Calculated properties

We ran ωB97X-D3(BJ) on gaseous SiI2⁻ (doublet, anion of: diiodosilylene) and found that its Hirshfeld partial charge on silicon is -0.27 e, its Hirshfeld partial charge on each iodine atom is -0.37 e, its net Hirshfeld spin population at the Si site is 0.81 and its spin population (Hirshfeld) of each iodine atom is 0.10. When gaseous SiClI (name: chloroiodosilylene) is calculated with ωB97X-D3(BJ), the Hirshfeld partial charge on silicon is 0.23 e, the Hirshfeld partial charge on chlorine is -0.13 e and the Hirshfeld partial charge on iodine is -0.10 e. When gaseous SiF3(OH)⁺ (doublet, cation of: trifluoro(hydroxy)silane) is calculated with ωB97X-D3(BJ), the Hirshfeld partial charge on silicon is 0.84 e, the Hirshfeld partial charge on each fluorine atom is -0.10 e, the OH group charge (Hirshfeld) is 0.46 e, the net Hirshfeld spin population at the Si site is 0.03, the spin population (Hirshfeld) of each fluorine atom is 0.03 and the Hirshfeld N$_{α}$ − N$_{β}$ for the hydroxo ligand is 0.93. When gaseous SiH3(nBu) (name: butylsilane) is calculated with ωB97X-D3(BJ), the Hirshfeld partial charge on silicon is 0.30 e, the Hirshfeld partial charge of each terminal H ligand at the Si center is -0.08 e and the Hirshfeld charge on the butyl ligand is -0.05 e. We ran ωB97X-D3(BJ) on gaseous Si(allyl)(OMe)3 (name: (allyl)trimethoxysilane) and found that its Hirshfeld partial charge on silicon is 0.51 e, its sum of Hirshfeld atomic charges over the allyl ligand is -0.07 e and its partial charge on each coordinated methoxy group in the Hirshfeld scheme is -0.15 e. When gaseous SiBr2⁻ (doublet, anion of: dibromosilylene) is calculated with ωB97X-D3(BJ), the Hirshfeld partial charge on silicon is -0.27 e, the Hirshfeld partial charge on each bromine atom is -0.36 e, the net Hirshfeld spin population at the Si site is 0.83 and the spin population (Hirshfeld) of each bromine atom is 0.09. When gaseous Si(NMe2)(OMe) (name: (dimethylamido)(methoxo)silicon) is calculated with ωB97X-D3(BJ), the Hirshfeld partial charge on silicon is 0.21 e, the Hirshfeld charge of the dimethylamido group is -0.06 e and the Hirshfeld charge of the OMe group is -0.15 e. When gaseous SiHClI⁺ (singlet, cation of: chloroiodosilyl radical) is calculated with ωB97X-D3(BJ), the Hirshfeld partial charge on silicon is 0.58 e, the Hirshfeld partial charge on hydrogen is 0.03 e, the Hirshfeld partial charge on chlorine is 0.10 e and the Hirshfeld partial charge on iodine is 0.30 e. We ran ωB97X-D3(BJ) on gaseous SiH3Et⁺ (doublet, cation of: ethylsilane) and found that its Hirshfeld partial charge on silicon is 0.55 e, its Hirshfeld partial charge of each terminal H ligand at the Si center is -0.01 e, its Hirshfeld partial charge on the ethyl (Et) ligand is 0.47 e, its net Hirshfeld spin population at the Si site is 0.25, its Hirshfeld atomic spin population of each lone hydrogen atom on the central silicon is 0.02 and its spin population (Hirshfeld) of the ethyl fragment is 0.69. We ran ωB97X-D3(BJ) on gaseous SiH(NH2) (name: amidohydridosilicon) and found that its Hirshfeld partial charge on silicon is 0.16 e, its Hirshfeld charge q of the H atom bonded only to the central Si is -0.11 e and its Hirshfeld charge of the amido ligand is -0.05 e. We ran ωB97X-D3(BJ) on gaseous SiBr(NMe2)3⁺ (doublet, cation of: bromotris(dimethylamino)silane) and found that its Hirshfeld partial charge on silicon is 0.45 e, its Hirshfeld partial charge on bromine is -0.01 e, its Hirshfeld charge of the most electron-rich dimethylamido ligand is 0.05 e, its highest Hirshfeld charge on an NMe2 ligand is 0.26 e, its net Hirshfeld spin population at the Si site is 0.01 and its net Hirshfeld spin population at the Br site is 0.00. We ran ωB97X-D3(BJ) on gaseous SiF3(NCO) (name: trifluoro(isocyanato)silane) and found that its Hirshfeld partial charge on silicon is 0.67 e, its Hirshfeld partial charge on each fluorine atom is -0.17 e and its Hirshfeld charge on the isocyanato ligand is -0.14 e. We ran ωB97X-D3(BJ) on gaseous SiCl2(OEt) (name: dichloro(ethoxo)silicon) and found that its Hirshfeld partial charge on silicon is 0.34 e, its minimum Hirshfeld atomic charge q(Cl) is -0.12 e, its maximum Cl partial atomic charge (Hirshfeld) is -0.11 e, its Hirshfeld charge on the ethoxy ligand is -0.11 e, its net Hirshfeld spin population at the Si site is 0.66 and its spin population (Hirshfeld) of each chlorine atom is 0.11. We ran ωB97X-D3(BJ) on gaseous SiCl4(PMe3)⁺ (doublet, in loosely held pieces, cation of: tetrachloro(trimethylphosphine)silicon) and found that its Hirshfeld partial charge on silicon is 0.35 e, its minimum Hirshfeld atomic charge q(Cl) is -0.05 e, its maximum Cl partial atomic charge (Hirshfeld) is -0.02 e, its net Hirshfeld spin population at the Si site is 0.02, its lowest Hirshfeld spin population among the chlorine atoms is 0.00 and its max. Hirshfeld spin on any one Cl atom is 0.03. When gaseous SiH3(NHtBu)⁺ (doublet, cation of: (tert-butylamino)silane) is calculated with ωB97X-D3(BJ), the Hirshfeld partial charge on silicon is 0.47 e, the Hirshfeld partial charge of each terminal H ligand at the Si center is -0.03 e, the Hirshfeld charge on the tert-butylamido ligand is 0.61 e, the net Hirshfeld spin population at the Si site is 0.04, the Hirshfeld atomic spin population of each lone hydrogen atom on the central silicon is 0 and the Hirshfeld spin population on the tert-butylamido ligand is 0.91. We ran ωB97X-D3(BJ) on gaseous SiF4(PMe3) (name: tetrafluoro(trimethylphosphine)silicon) and found that its Hirshfeld partial charge on silicon is 0.48 e, its minimum Hirshfeld atomic charge q(F) is -0.24 e, its maximum F partial atomic charge (Hirshfeld) is -0.21 e and its Hirshfeld charge on the trimethylphosphine ligand is 0.39 e. We ran ωB97X-D3(BJ) on gaseous SiMe3 (name: trimethylsilyl radical) and found that its Hirshfeld partial charge on silicon is 0.27 e, its Hirshfeld fragment charge per coordinated methyl group is -0.09 e, its net Hirshfeld spin population at the Si site is 0.76 and its Hirshfeld spin density on each methyl ligand is 0.08. We ran ωB97X-D3(BJ) on gaseous SiF2I2⁻ (doublet, anion of: difluorodiiodosilane) and found that its Hirshfeld partial charge on silicon is 0.21 e, its Hirshfeld partial charge on each fluorine atom is -0.24 e, its Hirshfeld partial charge on each iodine atom is -0.36 e, its net Hirshfeld spin population at the Si site is 0.42, its spin population (Hirshfeld) of each fluorine atom is 0.02 and its spin population (Hirshfeld) of each iodine atom is 0.27. We ran ωB97X-D3(BJ) on gaseous Si(NiPr2)⁺ (singlet, cation of: (diisopropylamido)silicon) and found that its Hirshfeld partial charge on silicon is 0.55 e and its Hirshfeld charge on the diisopropylamido ligand is 0.46 e. When gaseous SiH3(CH2tBu)⁺ (doublet, cation of: (neopentyl)silane) is calculated with ωB97X-D3(BJ), the Hirshfeld partial charge on silicon is 0.48 e, the Hirshfeld partial charge of each terminal H ligand at the Si center is -0.03 e, the Hirshfeld charge on the neopentyl ligand is 0.60 e, the net Hirshfeld spin population at the Si site is 0.21, the Hirshfeld atomic spin population of each lone hydrogen atom on the central silicon is 0.01 and the Hirshfeld spin population on the neopentyl ligand is 0.74. When gaseous SiFBr2I (name: dibromofluoroiodosilane) is calculated with ωB97X-D3(BJ), the Hirshfeld partial charge on silicon is 0.32 e, the Hirshfeld partial charge on fluorine is -0.18 e, the Hirshfeld partial charge on each bromine atom is -0.06 e and the Hirshfeld partial charge on iodine is -0.02 e. We ran ωB97X-D3(BJ) on gaseous SiCl2(OtBu) (name: (tert-butoxo)dichlorosilicon) and found that its Hirshfeld partial charge on silicon is 0.32 e, its minimum Hirshfeld atomic charge q(Cl) is -0.13 e, its maximum Cl partial atomic charge (Hirshfeld) is -0.12 e, its total Hirshfeld charge of the OC(CH₃)₃ fragment is -0.08 e, its net Hirshfeld spin population at the Si site is 0.66 and its lowest Hirshfeld spin population among the chlorine atoms is 0.11. We ran ωB97X-D3(BJ) on gaseous SiFClBrI⁺ (doublet, cation of: bromochlorofluoroiodosilane) and found that its Hirshfeld partial charge on silicon is 0.45 e, its Hirshfeld partial charge on fluorine is -0.13 e, its Hirshfeld partial charge on chlorine is 0.05 e, its Hirshfeld partial charge on bromine is 0.17 e, its Hirshfeld partial charge on iodine is 0.46 e and its net Hirshfeld spin population at the Si site is 0.01.